First-principles data

tetragonal Al3 Ba1 Ga1 (space group I4mm) by r²SCAN -> calculated band-gap energy 0.00 eV
Sr2La4Mg2RuO12 (space group P4/nmm) by r²SCAN -> cell volume per atom 13.6 Å^3/atom